Computed values

Crystal & Case & Theory & Remark & Screening function at r = 1.8 Å & Screening function at r = 2 Å & Screening function at r = 2.2 Å \\
\hline
isolated neutral Na–Pd diatomic system & lowest-lying state found, rV(r)/(Z_1Z_2) in atomic units & scalar-relativistic r²SCAN & not checked against measurements & 0.000346 & -5.23e-05 & -0.000286 \\